Computed values

| formula | space group | method | distance to the next valence band [eV] |
|---|---|---|---|
| AlKP2S7 | C2 | r2SCAN | 0.11 |
| AlCd2NaSe4 | I-42m | r2SCAN+rVV10 | 0.15 |